HSEsol predicts that cobalt monoboride (CoB) (Pnma) ((010)-plane biaxial strain: -3%) has an electronic density of states near the Fermi level (within about 0.2 eV) of 0.036 states/eV per atom, a strain energy of 26.60 meV atom⁻¹ and a mean in-plane stress σ$_{∥}$ (positive = tensile) of -20.32 GPa.